[PBEsol] Hf₂Zr₂SnO₁₀ in R3̄m: unit cell dimension a = 3.559 Å, c = 44.32 Å, volumetric mass density = 8.383 g/cc, mean nearest-neighbour distance = 2.185 Å
[PBE] CuZn₄ in C2/m, uniaxial [100] strain of +1%: unit cell dimension a = 16.81 Å, unit-cell parameter b = 2.732 Å, c = 6.412 Å, volumetric mass density = 7.661 g/cc, mean nearest-neighbour distance = 2.617 Å, min. Cu–1NN distance = 2.591 Å
[PBEsol] MoN in P63/mmc, +1.6% uniaxial strain along [0001]: unit cell dimension a = 2.822 Å, c = 11.49 Å, volumetric mass density = 9.216 g/cc, mean nearest-neighbour distance = 2.155 Å, min. Mo–1NN distance = 2.139 Å, largest Mo–ligand distance in the first coordination shell = 2.206 Å [lab value: unstrained MoN (hexagonal): density = 9.2 g/cm³ (298 K)]
[PBEsol] NbP in P-6m2, +1.5% biaxial strain in the (0001) plane: unit cell dimension a = 3.340 Å, c = 3.283 Å, volumetric mass density = 6.485 g/cc, mean nearest-neighbour distance = 2.532 Å, min. P–1NN distance = 2.532 Å, largest P–ligand distance in the first coordination shell = 2.532 Å [lab value: unstrained NbP (β, I41md): density = 6.54 g/cm³ (X-ray)]
[PBE] ordered Hf₀.₂₅Zr₀.₂₅Ti₀.₅O₂ in C2/m, uniaxial [001] strain of -1.5%: unit cell dimension a = 9.583 Å, unit-cell parameter b = 6.253 Å, c = 4.680 Å, volumetric mass density = 5.844 g/cc, mean nearest-neighbour distance = 1.998 Å, min. Hf–1NN distance = 2.067 Å
[LDA] CsPbBr₂Cl in P4/mmm, -1% (110) biaxial strain: unit cell dimension a = 5.795 Å, c = 5.455 Å, volumetric mass density = 4.854 g/cc, mean nearest-neighbour distance = 3.046 Å, min. Cs–1NN distance = 3.979 Å, largest Cs–ligand distance in the first coordination shell = 4.139 Å
[PBEsol] CoNi₃B₂ in Fmm2, uniaxial [001] strain of +1%: unit cell dimension a = 4.173 Å, unit-cell parameter b = 6.930 Å, c = 7.035 Å, volumetric mass density = 8.378 g/cc, mean nearest-neighbour distance = 2.101 Å, min. Co–1NN distance = 2.096 Å
[PBEsol] HfWO₅ in Pm, -1.5% (100) biaxial strain: unit cell dimension a = 3.896 Å, unit-cell parameter b = 3.738 Å, c = 6.458 Å, volumetric mass density = 7.883 g/cc, mean nearest-neighbour distance = 1.886 Å, min. W–1NN distance = 1.791 Å
[PBEsol] CuCo₅S₈ in F4̄3m: unit cell dimension a = 9.253 Å, volumetric mass density = 5.154 g/cc, mean nearest-neighbour distance = 2.174 Å
[r²SCAN] Ag₅CuSn₂ in Pmm2, uniaxial [010] strain of -0.5%: unit cell dimension a = 4.737 Å, unit-cell parameter b = 5.866 Å, c = 5.203 Å, volumetric mass density = 9.651 g/cc, mean nearest-neighbour distance = 2.884 Å, min. Sn–1NN distance = 2.880 Å
[PBE] Cu₃Zn₂ in R3̄m: unit cell dimension a = 2.642 Å, c = 32.34 Å, volumetric mass density = 8.193 g/cc, mean nearest-neighbour distance = 2.587 Å, min. Cu–1NN distance = 2.558 Å, largest Cu–ligand distance in the first coordination shell = 2.642 Å
[PBE] HfTi₂VS₈ in Pmmm, -1% (100) biaxial strain: unit cell dimension a = 3.499 Å, unit-cell parameter b = 8.279 Å, c = 8.321 Å, volumetric mass density = 4.008 g/cc, mean nearest-neighbour distance = 2.394 Å, min. Ti–1NN distance = 2.364 Å